First-principles data

a K2HfH6(10-10) slab [P-62m] (21.7 Å film) was studied in revTPSS, where its electron affinity (EA) equals 0.59 eV. a TlHClBr(010) slab [Cm] (10.0 Å film) was studied in HLE17, where its electron affinity (EA) equals 2.69 eV. Within r2SCAN+D4, a two-dimensional crystal of CaO4Cl2 [Ccce] (1 layer) is found to have an electron affinity (EA) of 1.33 eV. a LaZnPS(11-20) slab [R-3m] (6.5 Å film) was studied in HISS, where its electron affinity (EA) equals 2.64 eV. Within hybrid DFT (HSE06), an ordered Mg0.2Hg0.8Se0.2Te0.8(100) slab [Imm2] (9.1 Å film) is found to have an electron affinity (EA) of 3.99 eV. Within DFT-PBEsol, an In2MnNiO6(010) slab [P21/c] (8.0 Å film) is found to have an electron affinity (EA) of 5.19 eV. Within N12-SX, an YScIn2N4(100) slab [I-4m2] (9.4 Å film) is found to have an electron affinity (EA) of 2.28 eV. The (100) surface of BaCaZnBi2 [Cmc21] (4.8 Å film) was studied in DFT-PBEsol, where its electron affinity (EA) equals 2.59 eV.